PBE run on alpha-germanium(II) telluride, (11-20) surface plane, t_film = 10.4 Å finished: ionization potential (IP) = 4.65 eV
PBEsol run on aluminum orthotantalate (AlTaO4) (space group #109), neutral missing oxygen atom (v_O) (next to 2 Al and 1 Ta), 36-site supercell (remark: doubtful: the moment doesn't fit the electron count, so bands are partly filled on this k-mesh) finished: calculated width of the largest electronic gap close to EF = 2.150 eV, calculated E_LUMO − E_HOMO = 0.000 eV
PBE run on Cd2MgO6Zn3 (space group #156), iron substituting for zinc (Fe_Zn) (site 2 of 3), site fraction 1/9 (remark: doubtful: the moment doesn't fit the electron count, so bands are partly filled on this k-mesh) finished: cell spin magnetic moment = 4.677 μB, largest local magnetic moment (spin contribution) = 3.785 μB
LDA run on yttrium hypocarbide (Y2C), slab model of the (11-20) surface, around 7 angstroms thick, outermost yttrium swapped out for lutetium finished: N(E) within ~0.2 eV of EF = 0.855 states/eV per atom
PBE run on hafnium zirconate (HfZrO4) (space group #11), (010) surface plane, t_film = 7.1 Å finished: electron affinity = 2.20 eV
r²SCAN run on FeTeSe (space group Pmn21) finished: formation energy per atom = -0.16 eV atom⁻¹
PBEsol run on cubic perovskite KBiO3 (space group Pm-3m) finished: lattice parameter along the a axis = 4.212 angstrom, crystal density = 6.581 g cm⁻³, average nearest-neighbor distance = 2.280 angstrom, mean K–neighbor distance (12 nearest neighbors) = 2.978 angstrom; vs expt.: a = 4.229 Å (cubic perovskite, high-pressure synthesised)
PBE run on NbWCN (space group P3m1), Sn substituting for W, 1 in 9 finished: lattice parameter along the a axis = 2.985 angstrom, lattice constant c = 5.579 angstrom, mean dopant-site bond length (CN = 6) = 2.305 angstrom, ΔV_atom/V_atom = 1.641 %
WC run on SeTeZr (space group #156), isolated sheet, number of layers: 5 (remark: doubtful) finished: work function = 5.06 eV
rVV10 run on MoTe4W (space group #11), neutral missing tellurium atom (v_Te) (site 2 of 4), 24-atom supercell, referenced to the pure elements finished: defect formation enthalpy ΔHf = 1.86 eV
PBEsol run on CoNiSi2 (space group #25) finished: N(E) within ~0.2 eV of EF = 0.400 states/eV per atom, mean Fermi velocity ⟨vF⟩ = 3.709 10⁵ m/s, degree of spin polarisation around EF = -19.44 %, largest local magnetic moment (spin contribution) = 0.273 μB
PBEsol run on In3As2Sb (space group I-4m2), (100) surface, 6.6 Å film finished: ionization potential (IP) = 4.71 eV
revPBE run on SnGe6Si (space group P3m1), Ga substituting for Si, 1 in 4 (remark: doubtful) finished: N(E) within ~0.4 eV of EF = 0.099 states/eV per atom
PBEsol run on HfMoN2 (space group #187), chromium substituting for molybdenum (Cr_Mo), site fraction 1/9 (remark: doubtful) finished: N(E) within ~0.4 eV of EF = 0.515 states/eV per atom, cell spin magnetic moment = 2.497 μB, largest local magnetic moment (spin contribution) = 1.956 μB
PBEsol run on Cl3K2Na (space group #164), barium substituting for potassium (Ba_K), site fraction 1/8 finished: lattice parameter along the a axis = 4.319 angstrom, mean dopant-site bond length (CN = 6) = 3.060 angstrom, ΔV_atom/V_atom = 5.414 %
PBEsol run on YNbO4 (space group P2/c), neutral Y vacancy, 24-atom cell, from the pure elements finished: defect formation enthalpy ΔHf = 14.77 eV